First-principles data

Compound; Space group; Functional; Elastic constant C44 [GPa]; Poisson's ratio (Hill average); Longitudinal speed of sound in a polycrystal [km/s]; Transverse speed of sound in a polycrystal [km/s]; Elastic Debye temperature [K]
Hg2SeS; P-4m2; PBEsol+D3(BJ); 17.45; 0.404; 3.105; 1.246; 141.0